[revPBE] FeNiO2 (space group C2/m) (remark: doubtful): DOS within ~0.4 eV of EF = 0.753 states/eV per atom
[PBE] WTi2SnS8 (space group #12), uniaxially strained by +2% along [001]: DOS within ~0.4 eV of EF = 0.387 states/eV per atom, strain energy Es = 1.465 meV per atom, stress along the uniaxial loading direction (positive for tension) = 1.236 GPa
[r2SCAN] TaW2Mo3C6 (space group #156), (0001) plane strained biaxially by +1.5%: DOS within ~0.4 eV of EF = 0.279 states/eV per atom, strain energy Es = 11.71 meV per atom, average in-plane stress (tensile positive) = 11.40 GPa
[r2SCAN+rVV10] WTeO6 (space group #51) (remark: doubtful): DOS within ~0.4 eV of EF = 0.111 states/eV per atom
[MS2] Re3MoO12 (space group P4/mmm), on the lattice of W3MoO12 (remark: doubtful): DOS within ~0.4 eV of EF = 0.210 states/eV per atom
[LAK] W2TiVO8 (space group #35): DOS within ~0.4 eV of EF = 0.348 states/eV per atom
[MS2] PdNi7Si4 (space group P-3m1), at 5 GPa: DOS within ~0.4 eV of EF = 0.458 states/eV per atom
[PBE] RhCoAs (space group #62), uniaxially strained by +2.4% along [010]: DOS within ~0.4 eV of EF = 0.833 states/eV per atom, spin polarization near EF = -23.15 %, max. atomic spin moment ms = 0.373 Bohr magnetons, strain energy Es = 3.924 meV per atom, stress along the uniaxial loading direction (positive for tension) = 4.072 GPa
[LDA] HfZrAs4 (space group Pmn21), +3% biaxial strain in the (100) plane: DOS within ~0.4 eV of EF = 0.182 states/eV per atom, strain energy Es = 23.47 meV per atom, average in-plane stress (tensile positive) = 6.852 GPa
[PBE] TaNbN2 (space group Pmm2), -1.2% biaxial strain in the (100) plane: DOS within ~0.4 eV of EF = 0.080 states/eV per atom, strain energy Es = 7.804 meV per atom, average in-plane stress (tensile positive) = -9.480 GPa
[revPBE] WTi3O8 (space group Cmmm) (remark: doubtful): DOS within ~0.4 eV of EF = 0.501 states/eV per atom, spin polarization near EF = 23.24 %
[r2SCAN] Si6Ge3CSn2 (space group #8), under biaxial strain of -2.25% in the (001) plane, other dimensions fixed: DOS within ~0.4 eV of EF = 0.100 states/eV per atom, strain energy Es = 14.07 meV per atom, average in-plane stress (tensile positive) = -4.828 GPa
[PBE] Sn4C9Si3 (space group #156), external pressure of 6 GPa: DOS within ~0.4 eV of EF = 0.170 states/eV per atom
[r2SCAN+rVV10] W3TaSe3Te5 (space group #6): DOS within ~0.4 eV of EF = 0.289 states/eV per atom
[rev-vdW-DF2] CaPb2 (space group #194): DOS within ~0.4 eV of EF = 0.456 states/eV per atom
[LDA] Ni4Cu3In7 (space group P3m1) (remark: doubtful): DOS within ~0.4 eV of EF = 0.757 states/eV per atom